gaseous TaOF3, name: trifluorooxotantalum
functional: binary-encounter-Bethe (BEB) theory on G0W0 levels//ωB97X-D3(BJ)
remark: not checked against measurements
total electron-impact ionization cross section at 15 eV: 0.262 Å²
total electron-impact ionization cross section at 20 eV: 1.59 Å²
total electron-impact ionization cross section at 30 eV: 4.24 Å²
total electron-impact ionization cross section at 50 eV: 7.00 Å²
total electron-impact ionization cross section at 70 eV: 8.20 Å²
total electron-impact ionization cross section at 100 eV: 8.73 Å²

gaseous CH3CHFCH3, name: 2-fluoropropane
functional: binary-encounter-Bethe (BEB) theory on G0W0 levels//ωB97X-D3(BJ)
remark: not checked against measurements
total electron-impact ionization cross section at 15 eV: 0.464 Å²
total electron-impact ionization cross section at 20 eV: 2.30 Å²
total electron-impact ionization cross section at 30 eV: 5.44 Å²
total electron-impact ionization cross section at 50 eV: 8.36 Å²
total electron-impact ionization cross section at 70 eV: 9.23 Å²
total electron-impact ionization cross section at 100 eV: 9.28 Å²

gaseous OsF5, name: osmium pentafluoride
functional: binary-encounter-Bethe (BEB) theory on G0W0 levels//ωB97X-D3(BJ)
remark: not checked against measurements
total electron-impact ionization cross section at 15 eV: 0.180 Å²
total electron-impact ionization cross section at 20 eV: 1.54 Å²
total electron-impact ionization cross section at 30 eV: 4.77 Å²
total electron-impact ionization cross section at 50 eV: 8.23 Å²
total electron-impact ionization cross section at 70 eV: 9.71 Å²
total electron-impact ionization cross section at 100 eV: 10.4 Å²

gaseous TeO2F2, name: difluorodioxotellurium
functional: binary-encounter-Bethe (BEB) theory on G0W0 levels//ωB97X-D3(BJ)
remark: not checked against measurements
total electron-impact ionization cross section at 15 eV: 0.315 Å²
total electron-impact ionization cross section at 20 eV: 1.68 Å²
total electron-impact ionization cross section at 30 eV: 4.36 Å²
total electron-impact ionization cross section at 50 eV: 7.19 Å²
total electron-impact ionization cross section at 70 eV: 8.27 Å²
total electron-impact ionization cross section at 100 eV: 8.66 Å²

gaseous TaF5(OMe2), name: (dimethyl ether)pentafluorotantalum
functional: binary-encounter-Bethe (BEB) theory on G0W0 levels//ωB97X-D3(BJ)
remark: not checked against measurements
total electron-impact ionization cross section at 15 eV: 0.248 Å²
total electron-impact ionization cross section at 20 eV: 2.96 Å²
total electron-impact ionization cross section at 30 eV: 8.28 Å²
total electron-impact ionization cross section at 50 eV: 13.8 Å²
total electron-impact ionization cross section at 70 eV: 16.0 Å²
total electron-impact ionization cross section at 100 eV: 16.8 Å²

gaseous C2H6, name: ethane
functional: binary-encounter-Bethe (BEB) theory on G0W0 levels//ωB97X-D3(BJ)
remark: not checked against measurements
total electron-impact ionization cross section at 15 eV: 0.458 Å²
total electron-impact ionization cross section at 20 eV: 1.94 Å²
total electron-impact ionization cross section at 30 eV: 4.18 Å²
total electron-impact ionization cross section at 50 eV: 5.99 Å²
total electron-impact ionization cross section at 70 eV: 6.35 Å²
total electron-impact ionization cross section at 100 eV: 6.17 Å²

gaseous InFCl2, name: dichlorofluoroindium
functional: binary-encounter-Bethe (BEB) theory on G0W0 levels//ωB97X-D3(BJ)
remark: not checked against measurements
total electron-impact ionization cross section at 15 eV: 1.07 Å²
total electron-impact ionization cross section at 20 eV: 3.56 Å²
total electron-impact ionization cross section at 30 eV: 6.96 Å²
total electron-impact ionization cross section at 50 eV: 10.2 Å²
total electron-impact ionization cross section at 70 eV: 11.1 Å²
total electron-impact ionization cross section at 100 eV: 11.1 Å²

gaseous OsO4, name: osmium tetroxide
functional: binary-encounter-Bethe (BEB) theory on G0W0 levels//ωB97X-D3(BJ)
remark: not checked against measurements
total electron-impact ionization cross section at 15 eV: 0.477 Å²
total electron-impact ionization cross section at 20 eV: 2.23 Å²
total electron-impact ionization cross section at 30 eV: 5.32 Å²
total electron-impact ionization cross section at 50 eV: 8.47 Å²
total electron-impact ionization cross section at 70 eV: 9.61 Å²
total electron-impact ionization cross section at 100 eV: 9.98 Å²

gaseous OF2, name: oxygen difluoride
functional: binary-encounter-Bethe (BEB) theory on G0W0 levels//ωB97X-D3(BJ)
remark: not checked against measurements
total electron-impact ionization cross section at 15 eV: 0.0533 Å²
total electron-impact ionization cross section at 20 eV: 0.431 Å²
total electron-impact ionization cross section at 30 eV: 1.61 Å²
total electron-impact ionization cross section at 50 eV: 3.04 Å²
total electron-impact ionization cross section at 70 eV: 3.69 Å²
total electron-impact ionization cross section at 100 eV: 4.04 Å²

gaseous [InCl3]2, name: indium trichloride dimer
functional: binary-encounter-Bethe (BEB) theory on G0W0 levels//ωB97X-D3(BJ)
remark: not checked against measurements
total electron-impact ionization cross section at 15 eV: 3.12 Å²
total electron-impact ionization cross section at 20 eV: 9.51 Å²
total electron-impact ionization cross section at 30 eV: 17.8 Å²
total electron-impact ionization cross section at 50 eV: 24.9 Å²
total electron-impact ionization cross section at 70 eV: 26.4 Å²
total electron-impact ionization cross section at 100 eV: 25.7 Å²